DFT-r2SCAN gives a film of Os on ZnSe (001) an interface energy of 2.36 J/m².